Simulation summary

compound & space group & case & functional & result \\
\hline
Cs3KHgSe3 & P31c & - & r2SCAN+rVV10 & formation energy -1.12 eV per atom \\
LiFePd₂ & Fm3̄m, #225 & pair: Fe Li & PET-OMATPES, in a cluster expansion on structures that the potential relaxed and DFT didn't & order–disorder transition temperature from an MLIP-based cluster expansion 330 K; T for full site disorder (MLIP-based CE) 336 K; antisite fraction at 1000 K from an MLIP-based cluster expansion 50 %; chemical ordering energy from a cluster expansion fitted to a machine-learning potential 13 meV per atom \\